{"compound": "In4GeS3(105) surface", "space_group": "I4/mmm", "method": "DFT-r2SCAN", "surface energy σ [J/m^2]": 0.41}
{"compound": "Ta3Pd7Au2", "space_group": "I4/mmm", "system": "(001) surface", "method": "DFT-r2SCAN", "surface energy σ [J/m^2]": 1.89}
{"compound": "MnCd3S4(110) surface", "space_group": "P-43m", "method": "DFT-r2SCAN", "surface energy σ [J/m^2]": 0.51}
{"compound": "CsHS2O7(01-1) surface", "space_group": "P-1", "method": "r²SCAN+rVV10", "surface energy σ [J/m^2]": 0.23}
{"compound": "P2Br4", "space_group": "P-1", "system": "(101) surface", "method": "r²SCAN+D4", "surface energy σ [J/m^2]": 0.09}
{"compound": "rhombohedral perovskite NiPrO3(10-14) surface", "method": "DFT-r2SCAN", "surface energy σ [J/m^2]": 1.35}
{"compound": "Ir5Y6(001) surface", "space_group": "Immm", "method": "DFT-r2SCAN", "surface energy σ [J/m^2]": 1.26}
{"compound": "In7Te(110) surface", "space_group": "Fm-3m", "method": "r²SCAN+rVV10", "surface energy σ [J/m^2]": 0.32}